Simulation summary

crystal & symmetry & case & functional & remark & result \\
\hline
Zn substituting for Co at the coincidence interface of Si-terminated CoSi2(111) with β-Si3N4(0001) & - & solute at the most compressed of the Co sites, 0.49 nm² of interface per solute, matching 4:1 surface unit cells, rotated 0°, Si3N4 at -1.2% and -1.2% strain & r²SCAN & not checked against measurements; an idealized interface, with no sites tried inside the Si3N4; depends on the coverage, as the cell is narrow & energy change on moving the solute from a substitutional site in bulk CoSi2 to the segregation site 0.21 eV \\
homogeneous gas reaction in which IrCl(CO)2 oxidatively adds CH3OH to afford IrH(CH3O)Cl(CO)2 & - & - & PW6B95-D3(BJ)//ωB97X-D3(BJ) & the same calculation in ωB97M-V missed its lab check on activation energies & enthalpic barrier at 298 K from infinitely separated reactants along the singlet reaction path 38.5 kJ/mol \\
Au (gold) & No. 225 & F–vacancy complex, F coordinated by 12 Au & PBEsol on rescaled r²SCAN geometries & not checked against measurements & binding energy Eb between the vacancy and the F interstitial (zero-point vibrations omitted, positive if binding is favourable) 1.74 eV \\
α-cristobalite SiO2(101) surface with 4.9 single silanol groups/nm² & - & reaction O-H* + B(OiPr)3 → O-B(OiPr)2* + iPrOH (first ligand exchange), cell area 1.63 nm² & rev-vdW-DF2//r²SCAN+rVV10 & r2SCAN+rVV10 missed its lab check on barriers & E(TS) − E(adsorbed reactants) 0.85 eV; energy of the activated complex with the isolated reactants taken as zero -0.09 eV; Ea,rev (from adsorbed products) 1.03 eV; overall barrier Eb (biggest climb from any state to a downstream state, up to and including desorption) 0.85 eV \\
α-aluminium oxide & - & Si–Si defect pair (Si_Al–Si_Al), charge -1, spin 1/2, about C3 symmetry, nucleus: O with 4 Al at 1.87 to 1.98 Å, 2.69 Å from the atom with the most spin, mean of 3 alike & HSE06 & this charge is never the stable one & Fermi contact hyperfine coupling a_iso of ¹⁷O -54.3 MHz; anisotropic ¹⁷O hyperfine coupling constant b (A∥ = a + 2b) -7.67 MHz; ¹⁷O NQCC 2.26 MHz; nuclear quadrupole coupling asymmetry η 0.39; net spin within the atom's Voronoi cell 0.063 electrons; PAW-sphere s spin population of the atom 0.006 electrons \\
N diffusion in bulk hcp Ti & - & - & RPBE & the same calculation in r2SCAN missed its lab check & interstitial N hop barrier 2.30 eV \\
amorphous In-Ga mixed oxide with a molar In-to-Ga ratio of 2:1 & - & H atom (of a hydroxyl; nearest O at 0.989 and 1.67 Å; its O has In at 2.22 Å (which has 6 O), In at 2.24 Å (5 O), In at 2.41 Å (4 O)) at interstitial H (charge -1; as a hydroxyl; nearest metals Ga at 2.4 Å, In at 2.5 Å, In at 2.6 Å, In at 2.6 Å and In at 2.9 Å) & HSE06 on r²SCAN geometries & such values missed their lab check, which had only other elements; a learned potential made the glass; it may ionize in a larger cell; metals trap two of the electrons, and in HSE06 such forms are almost never as stable as charge +1 & ²H quadrupole coupling constant C_Q 0.217 MHz; asymmetry parameter of the nuclear quadrupole interaction 0.03 \\
gallium(III) antimonide-I & - & Ga on the Sb site, energetically preferred configuration in each charge state & HSE06 & not checked against measurements & E_f(strained) − E_f(unstrained) for q = -1 at EF = E_VBM, hydrostatic ΔV/V0 = -1.5% -42 meV; E_f(strained) − E_f(unstrained) for q = -1 at EF = E_VBM, hydrostatic ΔV/V0 = +1.5% 36 meV; formation energy relative to the unstrained crystal at -2% biaxial strain in the (001) plane, most stable orientation, defect charge -1, Fermi energy at the valence band edge -218 meV; formation energy relative to the unstrained crystal at +2% biaxial strain in the (001) plane, most stable orientation, defect charge -1, Fermi energy at the valence band edge -152 meV; change in defect formation energy at -1% strain under uniaxial stress along [110] for charge state -1, most favorable orientation, Fermi level at the VBM -118 meV; change in defect formation energy at +1% strain under uniaxial stress along [110] for charge state -1, most favorable orientation, Fermi level at the VBM -39 meV \\